tetragonal intermetallic Sr₂PdPt₃Zn₄ (P4̄m2, tetragonal) | DFT-r2SCAN | density of electronic states at εF 0.31 per eV per atom